{"formula": "wurtzite gallium(III) nitride", "sg": "No. 186", "case": "Cr-on-Ga substitution, charge 0, spin 3/2, about C1 symmetry, nucleus: Ga with 4 N at 1.95 to 1.96 Å, 3.2 Å from the atom with the most spin, mean of 2 alike", "xc": "DD-PBE0 on HSE06 geometries", "remark": "the isotropic part lacks core polarization", "A_iso(⁶⁹Ga) [MHz]": 24.4, "b(⁶⁹Ga) (axial hf term, A∥ = a + 2b) [MHz]": 1.34}
{"formula": "InGaZnO4", "sg": "P2/m", "case": "Os on Ga's site, Ga and Zn ordered in rows, charge +3, spin 1, about Cs symmetry, nucleus: Ga with 4 O at 1.83 to 1.93 Å, 3.28 Å from the atom with the most spin", "xc": "r²SCAN on HSE06 geometries", "remark": "the isotropic part lacks core polarization; in a test radical the isotropic part was over 25% off the all-electron value", "A_iso(⁶⁹Ga) [MHz]": 21.5, "b(⁶⁹Ga) (axial hf term, A∥ = a + 2b) [MHz]": 1.64}
{"formula": "monoclinic gallia", "case": "F-on-O substitution complexed with a Ga vacancy, charge +1, spin 3/2, on the Ga site with 4 O at a mean 1.84 Å and the O site with 3 Ga at a mean 1.91 Å, about Cs symmetry, nucleus: Ga with 4 O at 1.82 to 1.87 Å, 1.87 Å from the atom with the most spin, mean of 2 alike", "xc": "HSE", "remark": "the ground state is unsure; the isotropic part lacks core polarization", "A_iso(⁶⁹Ga) [MHz]": -33.1, "b(⁶⁹Ga) (axial hf term, A∥ = a + 2b) [MHz]": 0.56}
{"formula": "zinc blende gallium(III) arsenide", "sg": "No. 216", "case": "N at an interstitial site, charge 0, spin 1/2, about C2v symmetry, nucleus: Ga with 4 As at 2.43 to 2.45 Å, 5.8 Å from the atom with the most spin, mean of 4 alike", "xc": "PBEsol on HSE06 geometries", "remark": "the isotropic part lacks core polarization", "A_iso(⁶⁹Ga) [MHz]": 26.5, "b(⁶⁹Ga) (axial hf term, A∥ = a + 2b) [MHz]": 2.73}
{"formula": "alpha-quartz SiO2", "sg": "P3221", "case": "Ga on Si's site next to interstitial H, charge +1, spin 1/2, about C1 symmetry, nucleus: Ga with 4 O at 1.74 to 1.92 Å, part of the defect, 1.91 Å from the atom with the most spin", "xc": "DD-PBE0 on HSE06 geometries", "remark": "HSE06, which gave the structure, may spread the hole too far; the isotropic part lacks core polarization", "A_iso(⁶⁹Ga) [MHz]": -77.4, "b(⁶⁹Ga) (axial hf term, A∥ = a + 2b) [MHz]": 1.03}
{"formula": "zinc blende gallium(III) phosphide", "sg": "No. 216", "case": "Ga vacancy, charge -1, spin 1, about C3v symmetry, nucleus: Ga with 4 P at 2.36 to 2.39 Å, 2.36 Å from the atom with the most spin, mean of 6 alike", "xc": "r²SCAN on HSE06 geometries", "remark": "the isotropic part lacks core polarization; in a test radical the isotropic part was over 25% off the all-electron value", "A_iso(⁶⁹Ga) [MHz]": -9.58, "b(⁶⁹Ga) (axial hf term, A∥ = a + 2b) [MHz]": 2.63}